Calculated properties

Task: estimate the LDA (CP2K, unrelaxed, basis: double-ζ polarised, mesh ang: 24, reach ang: 12, transmission mesh ang: 90) result for a (31-40) boundary between two Ru grains.
Answer: area-specific resistance 0.717 fΩ m²

Task: estimate the r2SCAN (CP2K, on a learned potential's structure, mesh ang: 28, transmission mesh ang: 130) result for a Cu Σ11(113) GB with a vacancy at the compressed site (2× supercell).
Answer: area-specific resistance 0.215 fΩ m²

Task: estimate the LDA (SIESTA, on a learned potential's structure, basis: double-ζ polarised, mesh ang: 28, transmission mesh ang: 130) result for a Σ = 19 (116) molybdenum grain boundary with a substitutional oxygen solute on the expanded site.
Answer: area-specific resistance 0.967 fΩ m²

Q: What does LDA (CP2K, unrelaxed, basis: double-ζ polarised, mesh ang: 28, transmission mesh ang: 130) give for a Σ11 CSL boundary in Mo with a (113) boundary plane?
A: The area-specific resistance is 0.829 fΩ m².

Q: What does LDA (CP2K, on a learned potential's structure) give for a Σ19(331) grain boundary in Ir with C in hole 1?
A: The area-specific resistance is 0.802 fΩ m².

Task: estimate the r2SCAN (CP2K, on a learned potential's structure, mesh ang: 28, transmission mesh ang: 130) result for a Ru (31-40) grain boundary with co-segregated S (interstitial position 1) and O (interstitial position 3).
Answer: area-specific resistance 1.006 fΩ m²

Task: estimate the LDA (CP2K, on a learned potential's structure) result for a Σ3 (110) twist grain boundary in Cu with O at interstitial site 1.
Answer: area-specific resistance 0.601 fΩ m²

Q: What does LDA (SIESTA, on a learned potential's structure, single-ζ, grid ry: 500, mesh ang: 44, reach ang: 12, transmission mesh ang: 220) give for the Cu Σ5(210) grain boundary with C at interstitial site 2?
A: The area-specific resistance is 0.921 fΩ m².

Q: What does r2SCAN (our DFT code, on a learned potential's structure, mesh ang: 28, transmission mesh ang: 130) give for the Mo Σ5(310) GB with O_i (site 3) + C_Mo (loose site) + O_Mo (tight site)?
A: The area-specific resistance is 2.467 fΩ m².

Task: estimate the r2SCAN (our DFT code, on a learned potential's structure) result for the Rh Σ5(210) grain boundary with O at interstitial site 1.
Answer: area-specific resistance 0.803 fΩ m²

Q: What does LDA (CP2K, on a learned potential's structure, mesh ang: 28, transmission mesh ang: 130) give for a Σ5(310) grain boundary in Mo with C in hole 1 and C in hole 3 and S for its roomy atom, in a 3-fold cell?
A: The area-specific resistance is 1.079 fΩ m².

Q: What does r2SCAN (CP2K, on a learned potential's structure, transmission mesh ang: 130) give for a (11-24) Ru grain boundary containing one C atom in each of interstitial voids 2 and 3?
A: The area-specific resistance is 0.65 fΩ m².

Q: What does LDA (CP2K, on a learned potential's structure, grid ry: 600, mesh ang: 28, transmission mesh ang: 130) give for a (10-12) grain boundary in Ru with O in hole 1?
A: The area-specific resistance is 0.73 fΩ m².

Q: What does r2SCAN (our DFT code, on a learned potential's structure) give for Cu Σ5(310) GB + V_Cu (loose site) + S_Cu (tight site)?
A: The area-specific resistance is 1.118 fΩ m².

Task: estimate the LDA (CP2K, on a learned potential's structure) result for a Σ5(310) grain boundary in Ir with B in hole 1 and C in hole 2.
Answer: area-specific resistance 0.837 fΩ m²

Q: What does r2SCAN (our DFT code, on a learned potential's structure) give for a Σ11(113) grain boundary in Rh with B in hole 1 and H in hole 2?
A: The area-specific resistance is 0.425 fΩ m².

Task: estimate the r2SCAN (CP2K, on a learned potential's structure, mesh ang: 28, transmission mesh ang: 130) result for the C-segregated Σ3(111) Mo GB (2-fold cell, interstitial site 3).
Answer: area-specific resistance 0.888 fΩ m²

Task: estimate the LDA (SIESTA, on a learned potential's structure, basis: double-ζ polarised, mesh ang: 28, transmission mesh ang: 130) result for a Σ5(310) grain boundary in W with Cl in hole 1.
Answer: area-specific resistance 1.650 fΩ m²

Task: estimate the LDA (CP2K, on a learned potential's structure) result for Rh Σ3(111) with substitutional Cl at one expanded GB site and substitutional F at one compressed GB site in a cell of 3 times the boundary area.
Answer: area-specific resistance 0.938 fΩ m²

Task: estimate the r2SCAN (our DFT code, on a learned potential's structure, lead ang: 30, mesh ang: 30, transmission mesh ang: 130) result for W Σ3(111) GB + S (interstitial, site 1).
Answer: area-specific resistance 1.770 fΩ m²

Q: What does r2SCAN (CP2K, on a learned potential's structure, mesh ang: 28, transmission mesh ang: 130) give for the S-doped Ru (20-21) GB (interstitial site 3)?
A: The area-specific resistance is 0.711 fΩ m².

Task: estimate the LDA (CP2K, on a learned potential's structure, grid ry: 600, mesh ang: 28, transmission mesh ang: 130) result for a Σ13(510) Mo grain boundary with S at interstitial site 1.
Answer: area-specific resistance 0.816 fΩ m²

Task: estimate the LDA (CP2K, on a learned potential's structure) result for a Σ11(332) tungsten grain boundary with oxygen occupying interstice 3 and hydrogen replacing the host atom at the spacious site.
Answer: area-specific resistance 2.088 fΩ m²